Formula, Symmetry, Functional, Result
Sc3P, Pnma, "a learned potential, Reuss's bound at 300 K, on a structure that the potential relaxed and DFT didn't", MLIP-predicted bulk modulus (Reuss average) at room temperature 76.6 GPa
kesterite Cu2ZnSnS4, -, r2SCAN meta-GGA, conduction-band effective mass 0.14 m₀
KPtSi, Pnma, r2SCAN+rVV10, lowest plasma energy ħω_p over all polarisations 0.93 eV; flat-surface solar absorptance 60 %; plasmonic quality factor −ε_1/ε_2 at 633 nm 0.03; optical reflectance for 633 nm light 43 %; visible light transmittance of a film 10 nm thick 67 %; polarization contrast in reflectance at 633 nm 59 points
BaMg2NiH8, P-3m1, r2SCAN+rVV10, largest atom-resolved magnetic moment 0.40 μ_B; magnetization 0.00 T; absolute DOS spin polarization at E_F 0.0 %; energy change from FM to the most stable non-FM ordering -7 meV per magnetic atom
Ca2HgZn2, I4/mmm, r2SCAN meta-GGA, flat-surface solar absorptance 20 %; plasmonic quality factor −ε_1/ε_2 at 532 nm 2.48; optical reflectance for 532 nm light 78 %; visible light transmittance of a film 10 nm thick 44 %; polarization contrast in reflectance at 532 nm 32 points
ScO(OH)·H2O, P21, r2SCAN+D4, mean atomic volume 9.7 Å3/atom
LaNiN, P42/mmc, r2SCAN+rVV10, density 7.20 g cm⁻³; decomposition energy (negative if stable) 96 meV atom⁻¹; cohesive energy per atom 5.63 eV/atom; D(E_F) 0.32 per eV per atom
LiRhO3, R3c, r2SCAN meta-GGA, density 5.48 g cm⁻³; cohesive energy per atom 4.26 eV/atom; D(E_F) 0.293 per eV per atom